Computed values

ZrSiC2 [P3m1] by DFT (PBEsol) (remark: doubtful) → mean electron effective mass 0.59 electron masses
MnGaAlS₄, 2D sheet, uniaxial ΔL/L_0 = +1.5% along the in-plane direction orthogonal to a shortest lattice vector by DFT (PBEsol) → density of states within about 0.2 eV of the Fermi level 0.249 states/eV per atom, spin polarisation near the Fermi level 21.76 %, largest spin moment on one atom 3.959 μB
ordered Hf₀.₅Ti₀.₅O₂ [P2₁/c, #14] by HSE06 hybrid DFT → calculated band gap 3.77 eV [experimental value: Hf0.5Ti0.5O2 (orthorhombic, Pbcn): optical gap 3.42 eV (film, annealed, indirect allowed transition, XPS Hf:Ti 0.38:0.62, optical absorption)]
tungsten trisulfide [Pm3̄m, #221], (111)-plane biaxial strain: -2.4% by GFN1-xTB (tight binding) → energy relative to the unstrained cell 11.04 meV/atom, mean in-plane stress, positive in tension -2.898 GPa
Ta₂NbC₃ [P6̄2m, #189] by r2SCAN meta-GGA → formation energy -0.24 eV per atom
ordered MoSe₀.₂₅Te₁.₇₅ [Pm, #6], -2.4% equibiaxial strain in (001), other strain components zero by rev-vdW-DF2 → mean distance to the nearest neighbour 2.669 Å, shortest distance from Se to its first shell of neighbours 2.540 Å, longest distance from Se to its first shell of neighbours 2.549 Å
RuSi₂ [Fm3̄m, #225], lattice parameters set to CoSi₂ values by DFT (PBEsol) (remark: without LO-TO splitting) → highest zone-center phonon frequency 401 cm⁻¹
MoGeSi [I4mm, #107], (001)-plane biaxial strain: -3% by DFT (PBEsol) → volume 13.4 Å³ per atom
BiRuFe₂O₆ [R3, #146] by DFT (PBEsol) → net magnetic moment 0.10 μB per atom
calcium titanate [P4mm, #99] by r2SCAN meta-GGA → lowest optical phonon at the zone centre (negative if imaginary) 142.4 cm⁻¹, mean electronic relative permittivity 4.958, long-wavelength refractive index (mean over directions) 2.227, birefringence (extraordinary less ordinary index) -0.112 [experimental value: CaTiO3 (Pnma): electronic permittivity 6 (300 K); CaTiO3 (perovskite, Pnma): refractive index 2.34 (natural mineral), size of the birefringence 0.017 (at 589 nm)]
HfSi₃C₄ [P3m1, #156], at 3 gigapascals by DFT (PBE) → change in volume -1.577 %
1T-PtS2 [P-3m1], on the lattice of PtSe2 by DFT-LDA → lowest optical phonon at the zone centre (negative if imaginary) 255.3 cm⁻¹
β-tin Ge [I41/amd] by GFN1-xTB (tight binding) → lowest optical phonon at the zone centre (negative if imaginary) 75.02 cm⁻¹
MgSnBr6, sheet by r2SCAN meta-GGA → ionization potential 7.70 eV
CdZn₂Te₃ [I4̄m2, #119] by PET-MAD-S 1.6 (machine-learned potential) (remark: without LO-TO splitting) → highest zone-center phonon frequency 184 cm⁻¹
La₂SnO₄ [I4/mmm, #139] by DFT (PBE) → calculated band gap 0.00 eV
SrPbTi₂O₆ [I4̄2m, #121], at 4 gigapascals by DFT (PBEsol) → calculated band gap 1.81 eV [experimental value: Pb0.5Sr0.5TiO3 (alloy): optical gap 3.55 eV (film)]
Sn₄S₂TeSe [Pm, #6], lattice parameters set to Ge₄S₂TeSe values by rVV10 → mean distance to the nearest neighbour 2.702 Å, mean distance from the Sn site to its 3 nearest neighbours 2.756 Å
LaPd₃B [Pm3̄m, #221], at 16 gigapascals by r2SCAN meta-GGA → density of states within about 0.2 eV of the Fermi level 0.829 states/eV per atom
ordered WS₀.₇₅Se₁.₂₅ [Cm, #8] by GFN1-xTB (tight binding) → volume 18.1 Å³ per atom
Li3V6O16 [Pm] by r2SCAN meta-GGA → largest spin moment on one atom 0.640 μB
HfSnSe₄ [P4̄m2, #115] by WC → density of states within about 0.2 eV of the Fermi level 0.202 states/eV per atom
ordered W₀.₅Mo₀.₅Se₂, 2D sheet, uniaxial ΔL/L_0 = -0.75% along the in-plane direction orthogonal to a shortest lattice vector by DFT (PBEsol) → calculated smallest direct gap 1.564 eV
CuPt-ordered GaP₀.₅As₀.₅, lattice parameters set to Al₂PAs values by PET-MAD-S 1.6 (machine-learned potential) → elastic constant C44 38.90 GPa, Poisson's ratio (Hill average) 0.229, longitudinal speed of sound in a polycrystal 5.176 km/s, transverse speed of sound in a polycrystal 3.068 km/s, elastic Debye temperature 362.8 K